KNa2ThF8 (I-4m2, #119) by r²SCAN -> F 2p orbital occupancy per atom 5.5, centre of gravity of the occupied F 2p states with respect to the Fermi energy -1.16 eV
Ca3Ge5 (Cmcm) by r²SCAN -> spectral position of the reflectivity minimum 660 nm, reflectivity at the dip 48 %